According to rev-vdW-DF2, the reaction SiHN(CH3)2* → N(CH3)2* + SiH* on Sc/Si-terminated ScSi(010) (axes c < a < b) has a N-Si distance in the transition state (breaking bond) of 2.56 Å, a magnitude of the transition state's imaginary frequency (rigid slab) of 177 cm-1, a net Bader charge on the adsorbate in the transition state of -1.06 e and a zero-point correction to the forward barrier of -0.06 eV.
According to rev-vdW-DF2, the splitting of SiH₃N(CH₃)₂* into N(CH₃)₂* and SiH₃* on the silicon-terminated (110) face of Mo₃Si already carrying 8.9 adsorbed chlorine atoms per square nanometer (A = 1.35 nm²) (remark: the surface itself rearranges; the layer rearranges into a higher form than its reference, and a lower one may exist) has a N-Si distance in the transition state (breaking bond) of 2.30 Å, a magnitude of the transition state's imaginary frequency (rigid slab) of 181 cm-1, a net Bader charge on the adsorbate in the transition state of -0.40 e and a zero-point correction to the forward barrier of 0.06 eV.